r2SCAN predicts that Al_i in monoclinic Ga2O3 has a nearest-neighbour Al–O distance, charge state +3 of 1.81 Å.